[DD-PBE0 on HSE06 geometries] diamond cubic silicon [Fd3̄m], Ga_Si-S_Si pair, charge 0, spin 1/2, about C3v symmetry, nucleus: Si with 4 Si at 2.36 Å, 4.5 Å from the atom with the most spin, mean of 3 alike (remark: probably depends on the cell's size; the isotropic part lacks core polarization): ²⁹Si isotropic hyperfine coupling constant = -9.01 MHz, silicon-29 dipolar hyperfine coupling constant (A∥ − A_iso)/2 = 0.05 MHz
[PBEsol on HSE06 geometries] 4H-SiC [P63mc], B on C's site next to Mg on Si's site, 4H polytype, charge 0, spin 1/2, on the hexagonal site of Si and the quasi-cubic site of C, about C1 symmetry, nucleus: Si with 4 C at 1.86 to 1.89 Å, 1.86 Å from the atom with the most spin, the lower in isotropic coupling's size of 2 such (remark: this charge is never the stable one; the isotropic part lacks core polarization): ²⁹Si isotropic hyperfine coupling constant = 13.1 MHz, silicon-29 dipolar hyperfine coupling constant (A∥ − A_iso)/2 = 0.20 MHz
[r2SCAN on HSE06 geometries] α-quartz SiO2 [P3221], Be on Si's site, charge -1, spin 1/2, about C1 symmetry, nucleus: Si with 4 O at 1.61 Å, 4.25 Å from the atom with the most spin (remark: the isotropic part lacks core polarization): ²⁹Si isotropic hyperfine coupling constant = -2.46 MHz, silicon-29 dipolar hyperfine coupling constant (A∥ − A_iso)/2 = -0.40 MHz
[DFT-HSE06] zinc-blende SiGe [F-43m], Re on Si's site, an ordered alloy, charge 0, spin 1/2, about D2d symmetry, nucleus: Si with 4 Ge at 2.40 Å, 7.85 Å from the atom with the most spin, mean of 4 alike (remark: the isotropic part lacks core polarization): ²⁹Si isotropic hyperfine coupling constant = 1.48 MHz, silicon-29 dipolar hyperfine coupling constant (A∥ − A_iso)/2 = 0.18 MHz
[DD-PBE0 on HSE06 geometries] disilicon dinitride oxide (Si₂N₂O) [Cmc2₁], Al_Si-O_N pair, charge -1, spin 1/2, about C1 symmetry, nucleus: Si with 1 O at 1.62 Å and 2 N at 1.74 to 1.75 Å, with the most spin (remark: this charge is never the stable one; the isotropic part lacks core polarization): ²⁹Si isotropic hyperfine coupling constant = -923 MHz, silicon-29 dipolar hyperfine coupling constant (A∥ − A_iso)/2 = -60.3 MHz
[r2SCAN on HSE06 geometries] ZrSiO4 [I41/amd], Al on Si's site, charge 0, spin 1/2, about Cs symmetry, nucleus: Si with 4 O at 1.62 to 1.63 Å, 3.3 Å from the atom with the most spin (remark: a lower, rearranged state exists; the isotropic part lacks core polarization): ²⁹Si isotropic hyperfine coupling constant = 2.95 MHz, silicon-29 dipolar hyperfine coupling constant (A∥ − A_iso)/2 = -0.27 MHz
[DFT-HSE06] β-Si3N4 [P63/m], P on Si's site next to Ti on Si's site, charge 0, spin 1/2, about C1 symmetry, nucleus: Si with 4 N at 1.68 to 1.74 Å, 3.13 Å from the atom with the most spin (remark: the isotropic part lacks core polarization): ²⁹Si isotropic hyperfine coupling constant = -16.8 MHz, silicon-29 dipolar hyperfine coupling constant (A∥ − A_iso)/2 = -1.23 MHz